W (Im-3m, No. 229), He at an interstitial site (He_i), most stable position, He coordination: 4 W by DFT-r2SCAN => d_min(He-W) 1.93 Å, He offset from the nearest ideal W position 1.77 Å